First-principles data

optB88-vdW//rev-vdW-DF2 gives the reaction CH3C(CH3)NC(CH3)NCH(CH2)CH2* → CH3C(CH2)NC(CH3)NCH(CH2)CH2* + H* on Al-terminated NiAl(100) (remark: the same calculation in rev-vdW-DF2 missed its lab check) a barrier height from the adsorbed reactant to the transition state of 1.23 eV.
rev-vdW-DF2//r2SCAN+rVV10 gives the reaction O(surface) + 2 HF(g) → 2 F(surface) + H2O(g) on α-quartz SiO2(0001) with 9.7 F per nm², after replacing 4.2 O per nm² by 2 F each (in-plane supercell area: 1.44 nm2) (remark: not checked against measurements) a mean differential reaction energy over the range from zero to this coverage of -0.73 eV and an average reaction energy from 2.8 per nm² to this coverage of -0.78 eV.
RPBE gives diffusion of Hf along the fcc Cu Σ5 (310)[001] symmetric tilt GB (remark: the same calculation in r2SCAN missed its lab check) an E_segr vs the solute in its ground-state site in bulk Cu (<0 = bound) of -1.25 eV.
PBEsol on HSE06 geometries predicts that Si_Zr-V_O in monoclinic ZrO2 (charge +1, spin 1/2, on the O site with 3 Zr at a mean 2.09 Å, about C1 symmetry, nucleus: Zr with 6 O at 2.03 to 2.29 Å, with the most spin) (remark: this charge is never the stable one) has a local spin population from Voronoi analysis of 0.311 electrons.
HSE06 on r2SCAN geometries gives an In atom (with a share of the trapped electrons; neighbours O at 2.09, 2.21, 2.30 and 2.38 Å; nearest metal In at 3.06 Å; 1.84 Å from the defect) at an O vacancy with one H 2.8 Å away (charge -1; as H on metal; the missing O was bonded to 4 In; the metals nearest to the vacant site are In at 1.8 Å, In at 2.1 Å, In at 2.1 Å, In at 2.6 Å and In at 3.7 Å) in am-In2O3 (remark: such values missed their lab check, which had only other elements; a learned potential made the glass; it may ionize in a larger cell; metals trap two of the electrons, and in HSE06 such forms are almost never as stable as charge +1) a ¹¹⁵In C_Q of -253 MHz and a quadrupole asymmetry parameter η of 0.57.
harmonic transition-state theory on RPBE//rev-vdW-DF2 predicts that the reaction SiH3Cl* → SiH2Cl* + H* on Si-terminated CoSi2(111) precovered with 1.3 iPr-amd per nm² (1.49 nm² cell, iPr-amd: N,N'-diisopropylacetamidinate) (remark: any barrier to entering the layer is left out; DFT didn't follow the whole path) has a common logarithm of the reaction probability per surface collision from the gas phase at 300 °C, layer blocking not included of -16.2.
RPBE//rev-vdW-DF2 predicts that the reaction RhCp(CO)2* → Rh(cyclo[CCHCHCHCH])(CO)2* + H* on Rh(211) precovered with 1.7 (Cp) per nm² (periodic surface cell of 1.78 square nanometres) (remark: the layer rearranges into a higher form than its reference, and a lower one may exist; the search may have missed a lower arrangement of the layer; the barrier may be too low, as DFT didn't follow the whole path; DFT didn't follow the whole path; the saddle is mainly another motion than the bond's breaking) has a TS energy vs. gas-phase reactant of -0.49 eV.
ωB97X-D3(BJ) gives the gas-phase abstraction W((CH3)3CN)2(N(CH3)2)2 + CH3 → W((CH3)3CN)2(CH3NCH2)(N(CH3)2) + CH4 a molar activation entropy from infinitely separated reactants along the doublet reaction path at 1 bar and 298 K of -144.0 J/(mol K) and a ΔZPE‡ (doublet, relative to separated reactants) of -1.6 kJ/mol.
HSE06 (partly with r2SCAN force constants) + T-matrix gives the point defect P_Al in 2H-AlN (relaxed off-site P configuration, -2 charge state) (remark: not checked against measurements; the defect's scattering is probably a little low; a charged defect's resonance can depend on the cell's size) a first (lowest) phonon-scattering resonance frequency, from phase shifts, whether sharp or broad of 3.2 THz.
HSE06 on r2SCAN geometries gives cubic SrTiO3 (Pm-3m) doped with La on 12.5% of the Sr sites (2.1×10²¹ cm⁻³) (without spin-orbit coupling, periodic arrangement of neutral dopant atoms, undoped bulk r2SCAN cell dimensions) (remark: not checked against measurements; forms that distort the whole host were lower) an EF relative to the CB edge (undoped host, rigid bands, equal number of added electrons) of 0.242 eV and a D(EF) for rigid bands of the pure host at matched electron density of 1.5e+22 per eV per cm³.
rev-vdW-DF2 gives Si-terminated TaSi2(10-12) with 11.8 O per nm² preadsorbed plus a further adsorbed O atom (periodic surface cell of 1.53 square nanometres) (remark: the surface itself rearranges; the layer rearranges into a lower form than its reference; the layer has a lower arrangement that the search missed) a minimum bond length from adsorbed-species oxygen to surface silicon of 1.68 angstrom.
optB88-vdW//rev-vdW-DF2 predicts that cleavage of CH4* into CH3* and H* on NiSi(111) with Ni/Si termination and 5.2 preadsorbed CH3 per nm² (periodic surface cell of 1.16 square nanometres) (remark: not checked against measurements) has a ΔrE for separately adsorbed species of 1.02 eV.
RPBE//rev-vdW-DF2 gives the elementary step AlH(CH3)2* → AlH(CH3)* + CH3* over the Al/Rh termination of RhAl(110) after deposition of 15.8 Al atoms per nm² (periodic surface cell of 1.01 square nanometres) (remark: the surface itself rearranges; the clean surface's value is doubtful) a TS energy shift, covered minus clean surface, gas-referenced of 0.53 eV.
TASK gives oxygen vacancy (V_O) close to the interface between amorphous HfO2 and amorphous SiO2 (distance from interface 1 into the amorphous HfO2: 2.0 Å) (remark: one site in one model; the glass itself may hold the carrier; the same calculation in HSE06 missed its lab check) a thermodynamic charge-state transition energy (-1/-2) measured from the valence band top of amorphous HfO2 of 4.46 eV.
r2SCAN meta-GGA predicts that (100) cleavage through a layer of substitutional Si on N sites in TiN (space group Fm-3m) (1 Si per 4 primitive 2D cells (2.79 nm⁻²), neutral cell, cleavage plane between layers 2.12 Å apart, both faces expose Ti and N) (remark: not checked against measurements) has a change in rigid work of separation per Si atom relative to the pure crystal of -1.37 eV, a σ_max of the rigid traction–separation curve of 26.3 GPa and a relative shift of the maximum traction from the pure-crystal value of -17.8 %.
HSE06 hybrid DFT gives an O atom (bonded to 1 Al at 1.76 Å, 1 Hf at 2.09 Å and 1 Zr at 2.12 Å; 5.1 Å from the defect's centre; 0.1 Å into the orthorhombic Hf0.5Zr0.5O2 from the interface) at interstitial O (charge 0; 4.1 Å into the amorphous Al2O3 from the interface) in a stack of orthorhombic Hf0.5Zr0.5O2(100) on amorphous Al2O3 (remark: one small model of the interface; the alloy is an ordered stand-in; a lower structure may be missing) an O IAO charge (ground state) of -0.82 e.
LAK on r2SCAN geometries predicts that an O atom (bonded to 2 In and 1 Ga; 2.64 Å from the defect) at an O vacancy holding two H (charge +2; as one H on metal and a hydroxyl; the missing O was bonded to 3 In and 1 Ga; nearest metals Ga at 2.0 Å, In at 2.1 Å, In at 2.2 Å, In at 2.4 Å and In at 3.6 Å) in non-crystalline In-Ga oxide of metal composition In:Ga = 3:1 (remark: such values missed their lab check; a learned potential made the glass) has a NQCC C_Q for ¹⁷O of 4.88 MHz.
DFT (PBEsol) gives the band of the antisymmetric Si-O stretch of O bonded to two Al and Si (mixed with the rock of CH3 bonded to Si; one mode per cell) at the reacting site after the step O-H* + O-SiMe2(NMe2)* → (O)2SiMe2* + HNMe2 (earlier: SiMe2(NMe2)2 binds at O-H and loses NMe2 as HNMe2) on hydroxylated α-Al2O3(0001) surface with 15.3 bridging OH groups per nm² (slab model with a cell area of 1.4 nm²) (remark: the product may have lower forms) an average length of the bonds undergoing the stretching vibration of 1.675 angstrom.
DFT (PBEsol) predicts that the band of the Si-N stretch of NH2 bonded to Si (mixed with the motion of the slab's own bonds; 2 modes per cell) at the reacting site after the step N-H* + Ru(EtCp)(dmpd) → N-Ru(EtCp)* + Hdmpd (dmpd = 2,4-dimethylpentadienyl) on β-Si3N4(0001) with 6.0 NH2 and 6.0 NH per nm² (1.5 nm² cell) (remark: the product may have lower forms) has an average length of the bonds undergoing the stretching vibration of 1.718 angstrom.
optB86b-vdW on r2SCAN geometries gives Ag in solid solution in TiSi2 (space group Cmcm) (rich limits from the elemental reference phases or the onset of spontaneous vacancy formation, neglecting secondary compound phases) (remark: the same calculation in r2SCAN missed its lab check; this route is in doubt) a Q (V_Ti mechanism, equilibrium, Ti-rich, from the most stable site) of 11.12 eV and an equilibrium Ea for Ti-vacancy-assisted diffusion from the ground-state site, Si-rich of 6.88 eV.
RPBE//rev-vdW-DF2 predicts that RuCl2(CO)3(ads) → RuCl2(CO)2(ads) + CO(ads) on Al-covered Ru(0001), initial Al coverage 13.8 atoms nm⁻² (periodic surface cell of 1.02 square nanometres) (remark: the surface itself rearranges; only an estimate, as no saddle converged) has a TS energy vs. gas-phase reactant of -0.79 eV and a TS energy shift, covered minus clean surface, gas-referenced of 1.71 eV.
r2SCAN+rVV10 gives the reaction O-H* + O-Ta(NMe2)4* → (O)2Ta(NMe2)3* + HNMe2 (later ligand exchange; following O-H* + Ta(NMe2)5 → O-Ta(NMe2)4* + HNMe2; the grafted Ta is bonded to one O of the surface) on hydroxyl-terminated hexagonal La2O3(0001) with a surface OH density of 10.0 nm⁻² (1.20 nm² simulation cell) a length of the newly formed Ta-O bond in the product of 2.02 angstrom.
PBEsol on r2SCAN geometries gives the point defect Li_Nb in NbSi2 (space group P6222) (remark: not checked against measurements) a heat of solution of lithium (references: bulk Li and bulk Nb) of 2.51 eV.
r2SCAN+rVV10 gives one rhenium atom adsorbed on a 1T-phase ZrS2 monolayer (remark: this method missed its lab check on metal adatoms) an adsorption energy relative to the free atom (negative = bound) of -4.368 eV.